{"formula": "cubic TiV2Mo", "sg": "Fm-3m, cubic", "xc": "optB88-vdW", "theoretical Eg [eV]": 0.00}
{"formula": "monoclinic InGaS2", "sg": "P21/m, monoclinic", "case": "+0.8% isotropic strain within the (010) plane", "xc": "HSE06 hybrid DFT", "unit-cell edge length a [Å]": 6.984, "unit-cell edge length b [Å]": 3.717, "c [Å]": 9.664, "theoretical density [g/cm3]": 3.492, "avg. NN distance rNN [Å]": 2.376, "shortest Ga–neighbor distance in the first coordination shell [Å]": 2.193}